First-principles data

A Ga atom (bonded to 4 O; 3.63 Å from the defect) at an O vacancy holding one H (charge +1; as H on metal; the missing O was bonded to 1 In, 1 Ga and 2 Zn; nearest metals Zn at 1.7 Å, Zn at 1.9 Å, Ga at 2.2 Å, In at 2.5 Å and Zn at 3.1 Å) in InGaZnO$_4$ in a low-density amorphous state at 4.75 g/cm³ was studied in r²SCAN (remark: not checked against measurements; a learned potential made the glass; without the cell's charged background, about 0.2 eV higher per unit of positive charge; with the core hole its sign may differ), where its initial-state gallium 1s core-electron binding energy minus its mean value in the film without defects equals 0.07 eV and its initial-state gallium 1s core-electron binding energy minus that of the same atom without the defect equals 0.01 eV.